{"formula": "alpha-quartz SiO2", "sg": "P3221", "case": "As on Si's site next to interstitial H, net spin 1 μB at charge +1 and 0 μB at charge 0, in a metastable form at charge +1", "xc": "DD-r2SCAN", "remark": "it has rearranged away from the named sites; one charge is never the lowest (negative U)", "generalized coordinate change ΔQ, charge states +1/0 [amu^½ Å]": 4.47, "largest atom displacement on changing charge state, +1/0 [angstrom]": 1.61}
{"formula": "monoclinic HfO2", "sg": "P21/c", "case": "Ti on Hf's site, net spin 0 μB at charge 0 and 1 μB at charge -1", "xc": "DD-r2SCAN", "generalized coordinate change ΔQ, charge states 0/-1 [amu^½ Å]": 1.60, "largest atom displacement on changing charge state, 0/-1 [angstrom]": 0.13}
{"formula": "β-Si3N4", "sg": "P6_3/m", "case": "vacancy–vacancy complex (V(N)–V(Si)), N site type: 3 × Si at mean 1.73 Å, spin polarization 1 μB at q = -2 and 0 μB at q = -3", "xc": "HISS", "remark": "one charge is never the lowest (negative U)", "generalized coordinate change ΔQ, charge states -2/-3 [amu^½ Å]": 1.31, "largest atom displacement on changing charge state, -2/-3 [angstrom]": 0.14}
{"formula": "monoclinic ZnGaInO4", "sg": "P2/m", "case": "tin–vacancy complex (Sn(In)–V(O)), cation-ordered model, In site with 6 nearest-neighbour O averaging 2.19 Å, O site with 1 Ga and 3 In nearest neighbours averaging 2.15 Å, net spin moment 0 μB for charge +3 and 1 μB for charge +2, metastable structure for charge +2", "xc": "DFT (r2SCAN)", "remark": "one charge is never the lowest (negative U); the pair isn't bound at some charges", "generalized coordinate change ΔQ, charge states +3/+2 [amu^½ Å]": 7.89, "largest atom displacement on changing charge state, +3/+2 [angstrom]": 0.63}
{"formula": "diamond cubic Si", "case": "zinc interstitial defect, net spin moment: 1 μB for charge +1, 0 μB for charge 0", "xc": "HISS", "generalized coordinate change ΔQ, charge states +1/0 [amu^½ Å]": 0.26, "largest atom displacement on changing charge state, +1/0 [angstrom]": 0.01}
{"formula": "4H-SiC", "case": "rhodium substitutional on silicon, hexagonal Si site, spin moment 1 μB in charge state 0 and 2 μB in charge state -1", "xc": "HISS", "generalized coordinate change ΔQ, charge states 0/-1 [amu^½ Å]": 0.75, "largest atom displacement on changing charge state, 0/-1 [angstrom]": 0.09}
{"formula": "hexagonal GaN", "case": "boron–vacancy complex (B(Ga)–V(Ga)), total magnetization (μB): 3 for q = 0, 2 for q = -1, metastable minimum for q = -1", "xc": "hybrid DFT (HSE06)", "remark": "the spin is unsure", "generalized coordinate change ΔQ, charge states 0/-1 [amu^½ Å]": 1.65, "largest atom displacement on changing charge state, 0/-1 [angstrom]": 0.12}
{"formula": "wurtzite AlN", "case": "hydrogen interstitial defect, total magnetization (μB): 0 for q = +1, 1 for q = 0, metastable minimum for q = 0", "xc": "DD-r2SCAN", "remark": "one charge is never the lowest (negative U)", "generalized coordinate change ΔQ, charge states +1/0 [amu^½ Å]": 2.63, "largest atom displacement on changing charge state, +1/0 [angstrom]": 0.37}
{"formula": "CuAu-I ordered InGaAs2", "sg": "P-4m2", "case": "As on In's site, net spin 0 μB at charge +2 and 1 μB at charge +1", "xc": "DFT (r2SCAN)", "generalized coordinate change ΔQ, charge states +2/+1 [amu^½ Å]": 2.12, "largest atom displacement on changing charge state, +2/+1 [angstrom]": 0.10}
{"formula": "α-Al2O3", "sg": "R-3c", "case": "phosphorus substitutional on oxygen, total magnetization (μB): 0 for q = +3, 1 for q = +2, metastable minimum for q = +2", "xc": "DD-r2SCAN", "remark": "it has rearranged away from the named sites; one charge is never the lowest (negative U)", "generalized coordinate change ΔQ, charge states +3/+2 [amu^½ Å]": 4.05, "largest atom displacement on changing charge state, +3/+2 [angstrom]": 0.61}
{"formula": "zinc-blende GaAs", "sg": "F-43m", "case": "arsenic-site vacancy, net spin moment: 1 μB for charge 0, 0 μB for charge -1", "xc": "DFT (r2SCAN)", "remark": "one charge is never the lowest (negative U)", "generalized coordinate change ΔQ, charge states 0/-1 [amu^½ Å]": 10.69, "largest atom displacement on changing charge state, 0/-1 [angstrom]": 0.92}
{"formula": "interstitial H near the interface of amorphous SiO2 on amorphous InGaZnO4", "case": "5.7 Å into the amorphous SiO2 from interface 1, bonded to 1 O at charge +1, bonded to 1 Si at charge -1", "xc": "hybrid DFT (HSE06)", "remark": "one site in one model; one charge is only metastable; includes a wider rearrangement of the stack; its depth differs with its charge; this method missed its lab check; includes rebonding", "offset ΔQ of the potential energy minima in the configuration coordinate diagram, +1/-1 [amu^½ Å]": 20.6}